the reaction Zn(C2H5)* + H* → Zn* + C2H6* on Pt(111) was studied in optB88-vdW//rev-vdW-DF2 (remark: this method puts whole depositions too far uphill), where its ΔEr (each adsorbed species calculated separately) equals -0.22 eV. The reaction O-SiHCl2* + H2O → O-SiHCl(OH)* + HCl (co-reactant's ligand exchange; following O-H* + SiHCl3 → O-SiHCl2* + HCl; the grafted Si is bonded to one O of the surface) on hydroxylated α-Al2O3(0001), with 15.3 bridging OH per nm² (1.37 nm² cell) was studied in r2SCAN+rVV10, where its net change over the step in the simulation cell's out-of-plane dipole (positive outwards, initial surface to final surface, any gas-phase product removed) equals -0.08 e Å. Within HSE06-D3(BJ)//r2SCAN+rVV10, the etch step F2(g) → F (on a further Ge) + F (on the site's neighbour H), with the surface's Ge-H (the named bond) parted, which frees HF (the first reaction of F2 near the Ge-H end group's bond of (*Ge)2(*GeH)GeH) on germanium (100) surface in the 2×1 reconstruction with one hydrogen atom at each end of every dimer (1.28 nm² cell) (remark: not checked against measurements) is found to have a relative energy of the product (separated reactants = 0) of -4.30 eV. Within r2SCAN+rVV10, one N2 molecule in Al₃O₃N in non-crystalline form (at one cell's bottleneck, in a ring of 6 Al, 1 N and 5 O atoms, centred 0.91 Å from the nearest atom of the undisturbed glass, closest contact N to Al 2.17 Å, at the transition state) (remark: a learned potential made the glass; bonds of the glass change; for the intact gas, which may also react with the glass) is found to have an ω_harm of the guest (highest mode, fixed host) of 2380 1/cm, a 2nd highest harmonic frequency of the guest (host atoms fixed) of 410 1/cm, a 3rd highest guest harmonic frequency in the frozen-host approximation of 380 1/cm, a 4th highest harmonic normal-mode frequency of the gas species with the glass network fixed of 290 1/cm and a 5th highest harmonic normal-mode frequency of the gas species with the glass network fixed of 270 1/cm. Within HSE06 on r2SCAN geometries, an O atom (bonded to 3 In at 2.04 to 2.12 Å) in am-In₂O₃ (defect-free, quenched sample 7) (remark: such values missed their lab check; a learned potential made the glass) is found to have a ¹⁷O quadrupole coupling constant (C_Q) of 5.90 MHz. Within r2SCAN, Nbᵢ diffusion in cubic C1 Ta1 in Fm3̄m is found to have a net atomic charge of Nb from Bader analysis, lowest-energy state of 0.99 e, a magnetic moment of Nb in the lowest-energy state of 0 μB, a ground-state relaxation volume of 28.5 Å³, a nearest niobium-carbon separation in the lowest-energy state of 2.02 Å and a nearest niobium-tantalum separation in the lowest-energy state of 2.25 Å. Mo(CH₃NCH₂)(ads) → Mo(ads) + CH₃NCH₂(ads) on Mo₃Si(110), Si termination, Si precoverage 17.7 nm⁻² (1.35 nm² cell) was studied in optB88-vdW//rev-vdW-DF2 (remark: the same calculation in rev-vdW-DF2 missed its lab check on clean surfaces' barriers; the surface itself rearranges; an adsorbed state may be short-lived; the barrier may be too high, as the path starts above the reactants' lowest state; the search may have missed a lower arrangement of the layer; only an estimate, as no saddle converged), where its reverse activation barrier from the separately adsorbed products equals 1.48 eV. Re on the Ga site in monoclinic Ga₂O₃ (on the Ga site with 6 O neighbours at a mean 2.00 Å, net spin 0 μB at charge +4 and 1 μB at charge +3, in a metastable form at charge +4) was studied in HSE06 (remark: the host also self-traps holes; such barriers missed their lab check, and real ones can be far lower), where its classical barrier to hole trapping by the defect in charge state +3, from configuration-coordinate curves equals 0.11 eV and its Marcus barrier for hole capture in charge state +3 equals 0.11 eV. SiGe (F-43m) at a substitutional Cd doping level of 7.3×10²⁰ cm⁻³ (Ge-site dopant fraction x = 3.12%) (ordered alloy, periodic array of neutral dopants, at the undoped r2SCAN lattice) was studied in r2SCAN (remark: not checked against measurements), where its mean stress-free linear lattice strain equals 0.211 %, its fractional lattice constant change divided by dopant number density equals 2.87 Å³ and its calculated band gap change due to dopant-induced lattice strain alone equals 0.010 eV. Mn on the Si site in 3C-SiC in F4̄3m (net spin 4 μB at charge -1 and 5 μB at charge -2) was studied in r2SCAN (remark: one charge would lose its carrier to a band; this method missed its lab check), where its (-/2-) defect level above the top of the valence band equals 1.97 eV and its (-/2-) defect level below the bottom of the conduction band equals -0.25 eV. Within harmonic transition-state theory on rev-vdW-DF2, the reaction Ru(EtCp)(dmpd)* → Ru(cyclo[C(CHCH3)CHCHCHCH])(dmpd)* + H* on Ru(0001) precovered with 7.5 CO per nm² (1.59 nm² cell, dmpd: 2,4-dimethylpentadienyl) (remark: this method missed its lab check on clean surfaces' barriers; any barrier to entering the layer is left out; may be too fast, as any rise to the separated fragments isn't counted) is found to have a log10 of the reactive uptake coefficient at 300 °C, excluding site blocking by the layer of 0.0. Within r2SCAN molecular dynamics, one impact of a neutral 50 eV Ar atom on aminated monoclinic HfO2(001), with 3.8 bridging NH2 and 3.8 bridging OH per nm², after adding 3.8 HF per nm² (incident along the normal, on a line that passes 0.12 Å from F 0.3 Å above the top and 1.94 Å from Hf 0.8 Å below the top, slab at 0 K) (remark: the total energy wasn't well conserved; one trajectory, not a mean) is found to have a kinetic energy of the retained atoms at the end of the 343 fs run of 12.41 eV, a ΔE_pot at end of run (343 fs) of 16.38 eV and a final energy loss to the surrounding solid through damping after 343 fs of 18.22 eV. the surface reaction NbCl₅_ad → NbCl₄_ad + Cl_ad on Si-terminated NbSi₂(101̄2) in the presence of 5.2 coadsorbed I per nm² (1.53 nm² cell) was studied in r2SCAN+rVV10//rev-vdW-DF2 (remark: the same calculation in rev-vdW-DF2 missed its lab check on clean surfaces' barriers; only an estimate, as no saddle converged), where its forward activation barrier from the adsorbed reactant equals 0.24 eV. Ar diffusion along the Σ11 (113)[1-10] symmetric tilt grain boundary in fcc Rh was studied in PBEsol (remark: the same calculation in r2SCAN missed its lab check), where its ΔE_sub of Ar relative to the most stable Ar state there equals 0.07 eV and its relative energy of the substitutional Ar–vacancy pair on Rh sites, referenced to the most stable Ar state there equals 0.00 eV. As on the La site in rhombohedral LaAlO₃ in R3̄c was studied in DD-RSH-CAM (remark: r2SCAN misplaces the host's 4f levels; the host's gap may be too wide), where its (2+/0) defect level above the top of the valence band equals 1.79 eV, its (2+/0) defect level below the bottom of the conduction band equals 4.62 eV, its (0/-) defect level above the top of the valence band equals 4.92 eV, its (0/-) defect level below the bottom of the conduction band equals 1.50 eV, its (-/2-) defect level above the top of the valence band equals 5.30 eV and its (-/2-) defect level below the bottom of the conduction band equals 1.12 eV. Ge on Ni's site in amorphous Ni50Ta50 (mean over sites) was studied in r2SCAN (remark: not checked against measurements; a learned potential made the glass; only 2 sites gave a value; sites were chosen for an easy hop of the host's atom), where its binding energy with an adjacent nickel vacancy, positive when binding is favorable equals 0.09 eV and its Em (hop into adjacent Ni vacancy) equals 1.28 eV.